DFT results

(101) surface of α-cristobalite SiO2 with 4.9 Q³ silanols per nm², reaction O-WF5* + AcOH → O-WF4(OAc)* + HF (co-reactant's ligand exchange; following O-H* + WF6 → O-WF5* + HF; the grafted W is bonded to one O of the surface), 1.63 nm² cell / transition-state theory on r²SCAN+rVV10 (remark: this method missed its lab check on barriers; a lower path may exist; the products lie above the transition state) / log10 of the rate constant of crossing the barrier in s⁻¹ (from the adsorbed state, 400 °C): 4.0
otherwise H-terminated Ge(001)-(2×1), reaction SnCl2(g) → SnCl2* (addition to dangling bonds; the Sn atom bridges the two sites) at the two atoms of one dimer (bare Ge and bare Ge), 2.56 nm² cell / transition-state theory on HSE06-D3(BJ)//r²SCAN+rVV10 (remark: r2SCAN+rVV10 missed its lab check on barriers; a barrierless path may exist; a lower path may exist) / log10 of the rate constant of crossing the barrier in s⁻¹ (from the adsorbed state, 300 °C): 4.2 / log10 of the rate constant of crossing the barrier in s⁻¹ (from the adsorbed state, 400 °C): 5.6 / log10 of the rate constant of crossing the barrier in s⁻¹ (from the adsorbed state, 500 °C): 6.5
H-covered Si(110) with one adatom bound to each topmost Si, etch step (*Si)(*SiH)SiCl2 + HCl(g) → (*Si)SiCl3 + *SiH2 (HCl breaking the Si-Si chain bond; once the site has reacted with 1 HCl), 1.25 nm² cell / transition-state theory on rev-vdW-DF2//r²SCAN+rVV10 (remark: r2SCAN+rVV10 missed its lab check on barriers) / log10 of the rate constant of crossing the barrier in s⁻¹ (from the adsorbed state, 25 °C): -13.7 / log10 of the rate constant of crossing the barrier in s⁻¹ (from the adsorbed state, 250 °C): -2.9
Si0.5Ge0.5(100) surface with OH on the Si atom and H on the Ge atom of every dimer, on alternating sides of the dimer row, etch step (*GeH)(*Si)2Si(OH) + HF(g) + HF(g) → (*GeH)(*Si)SiF(OH) + *SiH + HF(g) (HF breaking the Si-Si back bond, with a second HF as the proton's relay), at the Si that starts bonded to O at 1.66, Si at 2.35, Si at 2.36 and Ge at 2.47 Å, whose 2.35 Å bond breaks, 1.22 nm² cell / transition-state theory on HSE06-D3(BJ)//r²SCAN+rVV10 (remark: r2SCAN+rVV10 missed its lab check on barriers; one random arrangement of the alloy) / log10 of the rate constant of crossing the barrier in s⁻¹ (from the adsorbed state, 25 °C): -13.2 / log10 of the rate constant of crossing the barrier in s⁻¹ (from the adsorbed state, 250 °C): -2.2 / log10 of the rate constant of crossing the barrier in s⁻¹ (from the adsorbed state, 600 °C): 3.7
Si3N4 (amorphous, surface NH2: 4.3 nm⁻², surface NH: 4.3 nm⁻²), etch step (*N)2(*NH)Si(NH2) + HF(g) + H2O(g) → (*N)(*NH)SiF(NH2) + *NH + H2O(g) (HF breaking the Si-N back bond (to *N), with H2O as the proton's relay), at the Si that starts bonded to N at 1.71, N at 1.71, N at 1.81 and N at 1.85 Å, whose 1.81 Å bond breaks, 1.16 nm² cell / transition-state theory on r²SCAN+rVV10 (remark: this method missed its lab check on barriers; a lower path may exist; its edge-sharing tetrahedra may be unusually reactive; one patch of a glass that a learned potential made; one site of one small amorphous model; the surface is metastable, as it has a lower form) / log10 of the rate constant of crossing the barrier in s⁻¹ (from the adsorbed state, 25 °C): -9.1 / log10 of the rate constant of crossing the barrier in s⁻¹ (from the adsorbed state, 250 °C): 0.3 / log10 of the rate constant of crossing the barrier in s⁻¹ (from the adsorbed state, 600 °C): 5.3
hydroxylated α-Al2O3(0001) surface with 15.3 nm⁻² of bridging OH, reaction O-TaCl4* + H2O → O-TaCl3(OH)* + HCl (co-reactant's ligand exchange; following O-H* + TaCl5 → O-TaCl4* + HCl; the grafted Ta is bonded to one O and two OH of the surface), 1.37 nm² cell / transition-state theory on HSE06-D3(BJ)//r²SCAN+rVV10 (remark: r2SCAN+rVV10 missed its lab check on barriers; a higher saddle may lie on the way; a lower path may exist) / log10 of the rate constant of crossing the barrier in s⁻¹ (from the adsorbed state, 300 °C): 3.2 / log10 of the rate constant of crossing the barrier in s⁻¹ (from the adsorbed state, 400 °C): 4.5
otherwise clean GaAs(111)A-2×2, reaction Cl* + H* → HCl(g) (recombinative desorption) at two bonded surface atoms (Ga-Cl and As-H), 1.66 nm² cell / transition-state theory on ωB97M-V//r²SCAN+rVV10 (remark: r2SCAN+rVV10 missed its lab check on barriers) / log10 of the rate constant of crossing the barrier in s⁻¹ (400 °C): 3.3 / log10 of the rate constant of crossing the barrier in s⁻¹ (550 °C): 5.1 / log10 of the rate constant of crossing the barrier in s⁻¹ (700 °C): 6.3
clean InAs(001)-β2(2×4), reaction AsH2C(CH3)3(g) → AsHC(CH3)3* + H* (dissociative adsorption) at the two atoms of one dimer (bare As and bare As), the dimer is a top one, 2.96 nm² cell / transition-state theory on rev-vdW-DF2//r²SCAN+rVV10 (remark: r2SCAN+rVV10 missed its lab check on barriers; the adsorbed state is at another site) / log10 of the rate constant of crossing the barrier in s⁻¹ (from the adsorbed state, 400 °C): 3.5 / log10 of the rate constant of crossing the barrier in s⁻¹ (from the adsorbed state, 550 °C): 5.2 / log10 of the rate constant of crossing the barrier in s⁻¹ (from the adsorbed state, 700 °C): 6.4
InN(0001) surface with spectator H adatoms away from the reaction site, reaction CH3* + H* → CH4(g) (recombinative desorption) at two neighbouring top atoms (In-CH3 and In-H), H on three top atoms in four, 1.30 nm² cell / transition-state theory on rev-vdW-DF2//r²SCAN+rVV10 (remark: r2SCAN+rVV10 missed its lab check on barriers) / log10 of the rate constant of crossing the barrier in s⁻¹ (400 °C): 0.5 / log10 of the rate constant of crossing the barrier in s⁻¹ (550 °C): 2.7 / log10 of the rate constant of crossing the barrier in s⁻¹ (700 °C): 4.2